First-principles data

Within r²SCAN, Nd2Fe15Al2 (space group R-3m) is found to have a ρλ figure of merit along the worst transport axis of 19.0 ×10⁻¹⁶ Ω m² and a spin polarization P of the electric current of 61 %.